First-principles data

| Crystal | Symmetry | System | Theory | Remark | E_seg at the site nearest the fault plane, negative for binding [eV] | ΔE_seg (most favorable site near the fault, negative = segregation favored) [eV] |
|---|---|---|---|---|---|---|
| Ag (metallic silver) | Fm-3m | tungsten on the silver sublattice at the γus configuration for (111) slip by 1/6[11-2] | RPBE on r²SCAN geometries | not checked against measurements | 0.072 | 0.001 |